First-principles data

Y5Mg4Zr in P4/mmm
functional: r2SCAN meta-GGA
4d-projected local density of states at the Fermi level per eV per yttrium atom: 1.01
4d-projected local density of states at the Fermi level per eV per zirconium atom: 0.66

La3TiAs5 in P63/mcm
functional: r2SCAN meta-GGA
5d-projected local density of states at the Fermi level per eV per lanthanum atom: 0.088
4f-projected local density of states at the Fermi level per eV per lanthanum atom: 0.051
3d-projected local density of states at the Fermi level per eV per titanium atom: 0.25
4s-projected local density of states at the Fermi level per eV per arsenic atom: 0.005
4p-projected local density of states at the Fermi level per eV per arsenic atom: 0.25

La2Pt4Ga3P in P-4m2
functional: r2SCAN meta-GGA
5d-projected local density of states at the Fermi level per eV per lanthanum atom: 0.79
4f-projected local density of states at the Fermi level per eV per lanthanum atom: 0.081
5d-projected local density of states at the Fermi level per eV per platinum atom: 0.34
4s-projected local density of states at the Fermi level per eV per gallium atom: 0.051
4p-projected local density of states at the Fermi level per eV per gallium atom: 0.53
3p-projected local density of states at the Fermi level per eV per phosphorus atom: 0.16

Nb2Rh2In in P4/mbm
functional: r2SCAN meta-GGA
4d-projected local density of states at the Fermi level per eV per niobium atom: 0.76
4d-projected local density of states at the Fermi level per eV per rhodium atom: 0.36
5s-projected local density of states at the Fermi level per eV per indium atom: 0.047
5p-projected local density of states at the Fermi level per eV per indium atom: 0.22

Sc3Se2 in Pnma
functional: r2SCAN meta-GGA
3d-projected local density of states at the Fermi level per eV per scandium atom: 0.55
4p-projected local density of states at the Fermi level per eV per selenium atom: 0.036

VMoP2 in P-3m1
functional: r2SCAN meta-GGA
3d-projected local density of states at the Fermi level per eV per vanadium atom: 0.99
4d-projected local density of states at the Fermi level per eV per molybdenum atom: 0.59
3p-projected local density of states at the Fermi level per eV per phosphorus atom: 0.067

YbFeGe in C2/m
functional: r2SCAN meta-GGA
5d-projected local density of states at the Fermi level per eV per ytterbium atom: 0.59
4f-projected local density of states at the Fermi level per eV per ytterbium atom: 1.20
3d-projected local density of states at the Fermi level per eV per iron atom: 0.90
4s-projected local density of states at the Fermi level per eV per germanium atom: 0.020
4p-projected local density of states at the Fermi level per eV per germanium atom: 0.35

NbVMn2 in Pmma
functional: r2SCAN meta-GGA
4d-projected local density of states at the Fermi level per eV per niobium atom: 0.73
3d-projected local density of states at the Fermi level per eV per vanadium atom: 0.38
3d-projected local density of states at the Fermi level per eV per manganese atom: 0.55

AuSnIrSe3 in Cmcm
functional: r2SCAN meta-GGA
5d-projected local density of states at the Fermi level per eV per gold atom: 0.23
5s-projected local density of states at the Fermi level per eV per tin atom: 0.11
5p-projected local density of states at the Fermi level per eV per tin atom: 0.29
5d-projected local density of states at the Fermi level per eV per iridium atom: 0.54
4p-projected local density of states at the Fermi level per eV per selenium atom: 0.39

YbPdAl in Pnma
functional: r2SCAN meta-GGA
5d-projected local density of states at the Fermi level per eV per ytterbium atom: 0.46
4f-projected local density of states at the Fermi level per eV per ytterbium atom: 1.37
4d-projected local density of states at the Fermi level per eV per palladium atom: 0.18
3p-projected local density of states at the Fermi level per eV per aluminum atom: 0.55

NdAu2Si2 in I4/mmm
functional: r2SCAN meta-GGA
5d-projected local density of states at the Fermi level per eV per neodymium atom: 0.39
5d-projected local density of states at the Fermi level per eV per gold atom: 0.077
3p-projected local density of states at the Fermi level per eV per silicon atom: 0.22

ScHfFeNi in P4mm
functional: r2SCAN meta-GGA
3d-projected local density of states at the Fermi level per eV per scandium atom: 0.34
5d-projected local density of states at the Fermi level per eV per hafnium atom: 0.35
3d-projected local density of states at the Fermi level per eV per iron atom: 0.38
3d-projected local density of states at the Fermi level per eV per nickel atom: 0.33